DFT results

Calculations on Ti5Mn4 (space group I4/mmm) with r2SCAN meta-GGA yield a density of 6.00 g/cm³, an energy above competing phases of 9 meV/atom, a cohesive energy of 4.14 eV/atom and a states at Fermi level of 0.80 per eV per atom.